Simulation summary

| formula | symmetry | system | method | remark | result |
|---|---|---|---|---|---|
| MgZnS2 | R3m | (11-20) surface, 3.9 Å film | optB88-vdW | - | calculated energy gap 3.1 eV |
| Hf2Zr4C3N3 | C2/m | - | MACE-MPA-0 (machine-learned potential) | - | bulk modulus B 240 GPa |
| 3R-Nb$_{2}$CS$_{2}$ | - | freestanding sheet, 1 layer thick | rev-vdW-DF2 | doubtful | work function 5.8 eV |
| Bi3SbTe6 | Cm | sheet, 2 layers | DFT (LDA) | - | electron affinity 4.7 eV |
| monoclinic Mo$_{5}$W(1 0 0) surface | P2/m | 5.4 Å thin film | DFT-PBEsol | - | density of states within about 0.2 eV of the Fermi energy 1.224 states/eV per atom |
| WN | P63mc | (10-10) surface, 10.0 Å film | SevenNet-0 (machine-learned potential) | - | E$_{surf}$ 1.2 J/m^2 |
| monoclinic ordered Sn$_{0.5}$Ge$_{0.5}$Te | Pm | neutral Te on the Ge site ($\mathrm{Te_{Ge}}$) (site 1 of 2), relative to the pure elements, supercell of 24 atoms | PET-OMat-S (machine-learned potential) | - | ΔE$_{f}$ 0.8 eV |
| LaYTa2O8 | P2 | Nb substituting for Ta (site 1 of 2), 1 in 4 | DFT-PBEsol | - | length of lattice vector a 5.195 Å; b-axis length 5.546 Å; c-axis lattice parameter 5.379 Å; average nearest-neighbor distance at the 6-coordinate dopant site 2.024 Å; atomic volume change ΔΩ/Ω$_{0}$ -0.190 % |
| HfTi2Co3Ge2Si | Pm | - | RPBE | doubtful: it includes the strain energy of another functional's geometry | mixing enthalpy with respect to P3 Ti$_{3}$Co$_{3}$Ge$_{2}$Si and P3 Hf$_{3}$Co$_{3}$Ge$_{2}$Si 0.571 meV atom⁻¹ |
| orthorhombic ordered Hf$_{0.2}$Ti$_{0.8}$N(0 0 1) surface | Immm | 22.7 Å thin film | DFT-PBE | doubtful: it includes the strain energy of another functional's geometry | E$_{surf}$ 2.6 J/m^2 |
| antifluorite Na$_{2}$O | - | - | DFT-r2SCAN | - | calculated smallest direct gap 2.597 eV |
| orthorhombic In$_{3}$Sb | Pmm2 | - | DFT-r2SCAN | - | average volume per atom 28 A^3/atom |
| rhombohedral ordered ZnS$_{0.5}$Se$_{0.5}$ | R3m | P incorporated on the Se sublattice ($\mathrm{P_{Se}}$), 1 in every 7 substituted | PBE+D3(BJ) | - | calculated largest energy gap near the Fermi level 1.493 eV; calculated HOMO-LUMO energy gap ΔE$_{HL}$ 0.000 eV |
| hexagonal NiCsCl$_{3}$ | P6$_{3}$/mmc | - | DFT-r2SCAN | - | E$_{form}$ -1.6 eV/atom |
| SnSiGe | Cm | - | DFT-PBE | - | mixing enthalpy with respect to C2/m SnSi$_{2}$ and C2/m SnGe$_{2}$ 13.06 meV atom⁻¹ |
| monoclinic ordered PdGe$_{0.5}$Si$_{0.5}$ | Pm | - | DFT-PBE | doubtful: it includes the strain energy of another functional's geometry | E$_{form}$ -0.5 eV/atom |
| B2 ScAg(1 1 0) surface | Pm-3m | 9.6 Å thin film | WC | doubtful: it includes the strain energy of another functional's geometry | E$_{surf}$ 1.4 J/m^2 |
| hexagonal W$_{3}$NbSe$_{8}$ | P-6m2 | S incorporated on the Se sublattice ($\mathrm{S_{Se}}$) (site 2 of 4), 1 in every 24 substituted | GFN1-xTB (tight binding) | - | density of states within about 0.4 eV of the Fermi energy 0.332 states/eV per atom |
| CsMgBr3 (caesium magnesium bromide) | R-3m | - | SevenNet-0 (machine-learned potential) | - | arithmetic mean of the Voigt and Reuss shear moduli 7.35 GPa; Hill-averaged Young's modulus 19.13 GPa; elastic modulus C$_{11}$ 25.68 GPa; elastic modulus C$_{12}$ 11.16 GPa; elastic modulus C$_{13}$ 8.43 GPa; elastic modulus C$_{33}$ 38.26 GPa |
| tetragonal NbTaK$_{2}$O$_{6}$ | P4mm | - | DFT-PBE | - | average volume per atom 13 A^3/atom |
| monoclinic Ge$_{4}$S$_{2}$TeSe | Pm | - | optB86b-vdW | doubtful: the cell and its end members may not have kept one structure | mixing enthalpy with respect to P21/m Ge$_{2}$SSe and P21/m Ge$_{2}$STe 10.20 meV atom⁻¹ |
| SnGe | P-3m1 | (10-10) surface, 11.1 Å film, hydrogen-capped | DFT-r2SCAN | doubtful | density of states within about 0.2 eV of the Fermi energy 0.045 states/eV per atom |
| KSn2Cl5 | I4/mcm | In substituting for Sn, 12.5% In | RPBE | - | total magnetization of the cell 1.001 Bohr magnetons; max. atomic spin moment m$_{s}$ 0.397 Bohr magnetons |
| cubic Laves phase W$_{2}$Zr | - | vanadium incorporated on the W sublattice, 1 in every 16 substituted | DFT-PBE | - | substitutional energy 0.1 eV |